DFT results

freestanding (110)-oriented HfO₂ thin film 8 cation layers thick, cut from the ferroelectric orthorhombic Pca2_1 phase, polar axis c, at +3% biaxial strain, bare; HSE06 on r2SCAN+rVV10 geometries (remark: not checked against measurements; the k-mesh can miss a band edge); electron affinity E_vac − E_C (bulk E_C, avg. of both faces) 0.87 eV
a free-standing (110) film of 8 cation layers cut from monoclinic (P21/c) Hf0.5Zr0.5O2, Hf and Zr in alternate planes, with 3 H2O taken up on each face per 38 Å² cell; one-shot HSE06 on r2SCAN+rVV10 orbitals and geometries (remark: not checked against measurements; sensitive to the arrangement of H; the k-mesh can miss a band edge); electron affinity (EA) from the bulk conduction band minimum, higher-vacuum-level face 1.45 eV; electron affinity from the bulk CBM at the surface with the lower vacuum level 1.34 eV